transition-state theory on RPBE//r2SCAN+rVV10 gives the reaction O-SiH2I* + H2O → O-SiH2(OH)* + HI (co-reactant's ligand exchange; following O-H* + SiH2I2 → O-SiH2I* + HI; the grafted Si is bonded to one O of the surface) on α-cristobalite SiO2(101) terminated by 4.9 non-geminal single silanol groups per nm² (lateral cell area of 1.63 nm²) (remark: r2SCAN+rVV10 missed its lab check on barriers) a log10 of the rate of crossing the barrier in s⁻¹ (from the gas at 1 Torr, per free site, 100 °C) of -5.5, a log10 of the rate of crossing the barrier in s⁻¹ (from the gas at 1 Torr, per free site, 200 °C) of -4.2, a log10 of the rate of crossing the barrier in s⁻¹ (from the gas at 1 Torr, per free site, 300 °C) of -3.3, a log10 of the rate of crossing the barrier in s⁻¹ (from the gas at 1 Torr, per free site, 400 °C) of -2.7, a log10 of the rate constant of crossing the barrier in s⁻¹ (from the adsorbed state, 100 °C) of 1.6 and a log10 of the rate constant of crossing the barrier in s⁻¹ (from the adsorbed state, 200 °C) of 3.8.